Computed values

SiO$_2$(101) (α-cristobalite, 4.9 single silanols/nm²), band of the symmetric Mo-O stretch of OH bonded to Mo (mixed with the motion of the slab's own bonds; one mode per cell) at the reacting site after the step O-MoCl3(OH)* + H2O → O-MoCl2(OH)2* + HCl (earlier: MoCl5 binds at O-H and loses Cl as HCl, then H2O replaces the grafted group's Cl with OH, releasing HCl), supercell cross-section 1.6 nm²
functional: DFT-PBEsol
remark: the product may have lower forms
mean length of the stretching bonds: 1.859 Å